formula & symmetry & system & measured & theory & calculated min. direct gap [eV] \\
\hline
CsNa$_{2}$As & R3m, No. 160 & in the CsNa$_{2}$P lattice & - & HSE06 & 0.536 \\
ZnS & P3m1, No. 156 & -1% biaxial strain parallel to (10$\bar{1}$0) & unstrained ZnS (sphalerite, F-43m): band gap = 3.6 eV (at Γ) & v2-sregTM & 2.364 \\
monoclinic As$_{2}$Te$_{3}$ & - & - & band gap = 1.0 eV (monoclinic, 0 K) & rVV10 & 0.407 \\
NaScBi$_{2}$O$_{6}$ & R3, No. 146 & +3% biaxial strain parallel to (0001) & - & HSE06 & 1.500 \\